compound & space group & system & functional & result & experiment \\
\hline
CrSi$_{2}$ & I4/mmm & (110)-oriented surface, spin polarisation off & GGA-PBEsol & surface energy 2.30 J/m² & - \\
α-PbO2-type GeO2 & Pbcn & - & r²SCAN & net spin moment 0.00 μB per atom & - \\
SiO & Cmcm & - & r2SCAN+rVV10 & D$_{calc}$ 2.81 g cm⁻³; E$_{hull}$ (compound itself excluded from the hull) 448 meV/atom; E$_{coh}$ 5.68 eV/atom & SiO (phase not stated): density 2.13 g/cm³ \\
Bi$_{2}$NiS$_{4}$ & C2/m & - & r2SCAN+rVV10 & atomic volume 22.2 Å3/atom & - \\